| formula | space group | case | functional | remark | conduction-band effective mass [m₀] | experiment |
|---|---|---|---|---|---|---|
| Ba2SbTaO6 | R-3 | at 6 GPa | PBEsol | - | 0.45 | - |
| triclinic C22H32O4 | P-1, triclinic | - | PBEsol+D3(BJ) | - | 1.05 | - |
| triclinic C12H10Cl2ZnN2O4 | P-1, triclinic | uniaxial [100] strain of -3% | rVV10 | - | 2.37 | - |
| Si6H22N2O6P2 | P21/c | - | r2SCAN+D3(BJ) | doubtful | 2.11 | - |
| tetragonal LiAg2TaSe4 | I-4, tetragonal | under uniaxial strain of -4.5% in the [100] direction, other dimensions fixed | PBEsol | doubtful | 0.74 | - |
| monoclinic PbBi2Te2Se2 | P2/m, monoclinic | uniaxial [100] strain of -1.5% | rev-vdW-DF2 | doubtful: the gap is so narrow that the bands may be inverted | 0.13 | - |
| orthorhombic La3TaSe7 | Cmcm, orthorhombic | - | PBEsol | - | 0.24 | - |
| Na4MgSi2Se6 | C2 | -2% uniaxial strain along [100] | LAK | - | 0.83 | - |
| chalcopyrite CuGaS2 | I-42d | -1% uniaxial strain along [110] | r²SCAN | - | 0.17 | unstrained CuGaS2 (I-42d): electron mass 0.13 m_e (phase-shift-difference) |
| orthorhombic SrInGaO4 | Imma, orthorhombic | - | PBEsol | - | 0.28 | - |
| orthorhombic La4SSe5 | Immm, orthorhombic | - | AM05 | - | 0.44 | - |
| C6H6BFO2 | P21/c | +2% biaxial strain in the (010) plane | BLYP+D3(BJ) | doubtful | 3.34 | - |
| rhombohedral Ca2MnBr6 | R-3, rhombohedral | - | r2SCAN+rVV10 | doubtful | 2.37 | - |
| rhombohedral Ba2TlNbO6 | R-3, rhombohedral | - | mTASK | - | 0.31 | - |
| tetragonal K2CdTiO4 | I-4, tetragonal | strained +1.12% in shear between [001] and [110] | vdW-DF-C09 | doubtful: the differences between the cells may be largely numerical noise or rounding | 0.68 | - |
| tetragonal Na2MoOCl5 | I4mm, tetragonal | - | r²SCAN | doubtful | 1.92 | - |